Calculated properties

## Fe₃CrTa₄ in P4/mmm, neutral Ta monovacancy (V_Ta) (next to 8 Fe), supercell of 32 atoms
DFT-r2SCAN results
electronic density of states near the Fermi level (within about 0.4 eV): 0.771 states/eV per atom
degree of spin polarisation around EF: 2.76 %
cell spin magnetic moment: 16.51 μB
maximum spin magnetic moment on a single atom: 2.263 μB